Computed values

the reaction SiCH3* + H* → CH4* + Si* on Co/Si-terminated CoSi2(110)
functional: optB88-vdW//rev-vdW-DF2
remark: not checked against measurements
reaction energy (each species adsorbed separately): 0.41 eV